DFT results

r2SCAN+rVV10 predicts that orthorhombic ErSCl (space group Pmmn, orthorhombic) (remark: without LO-TO splitting) has a highest optical phonon frequency at Γ of 323 1/cm.